First-principles data

QSGW predicts that trigonal Se in P3₁21 (+2.25% [0001]/[1-100] shear strain) has a calculated band gap of 1.86 eV. In the lab, unstrained Se (gray, helical chains, P3121) shows a band gap of 1.84 eV.
MS0 gives CsRbSn2Br6 in R32 a calculated band gap of 0.93 eV.